Computed values

MgHf<sub>2</sub>Pd<sub>3</sub> in P4/mmm, #123 by r2SCAN => interband ε2 (3 eV) 5.8, interband ε2 (5 eV) 11